Simulation summary

Crystal; Symmetry; Case; Functional; Density of states within about 0.4 eV of the Fermi energy [states/eV per atom]
Si6CGe5; P3m1; neutral vacant Si site (Vac(Si)) (site 6 of 6), 36-atom host supercell; GFN1-xTB (tight binding); 0.234